Task: estimate the mBJ result for InSbTe3 (space group Cc).
Answer: computed smallest direct gap 0.993 eV